Compound; Case; Method; Remark; Shortest Mo(adsorbate)–Mo(surface) bond length [Å]; Closest Cl(ads)–Mo(surf) contact [Å]; d_max(Mo-Cl) within the adsorbate [Å]
MoCl4 on the (321) surface of molybdenum precovered with 12.6 NH species per nm²; 1.11 nm² cell; rev-vdW-DF2; it may split as it lands; 2.52; 2.54; 2.57